Computed values

Q: What does PBEsol on HSE06 geometries give for a complex of a H interstitial and a H interstitial in hexagonal boron nitride (at the measured lattice, charge +1, spin 1/2, about Cs symmetry, nucleus: B with 3 N at 1.43 to 1.46 Å, 2.95 Å from the atom with the most spin, mean of 2 alike) (remark: this charge is never the stable one)?
A: The ¹¹B isotropic HFCC is -3.08 MHz, the ¹¹B anisotropic hyperfine constant b (A∥ = a + 2b) is -0.98 MHz, the ¹¹B quadrupolar coupling constant CQ is 3.41 MHz and the N↑ − N↓ in the atom's Voronoi cell is 0.013 electrons.